Compound	Space group	System	Theory	Result
Al<sub>3</sub>NPSb	P3m1	-	revPBE+D3(BJ)	volume per atom 18.3 Å³/atom
GeSi3O8	C2/m	+2% biaxial strain in the (100) plane	PBEsol	maximum first-shell O–neighbour separation r<sub>max</sub> 1.906 Å; lattice strain perpendicular to the (100) planes -1.823 %
NaAg4Sb2	R-3m	-	r²SCAN	mean density of states in a window of roughly ±0.2 eV centred on E<sub>F</sub> 0.269 states/eV per atom
Ga<sub>6</sub>InAs<sub>7</sub>	R3m	(11-20) plane strained biaxially by +1.6%	PBEsol	volume per atom 24.0 Å³/atom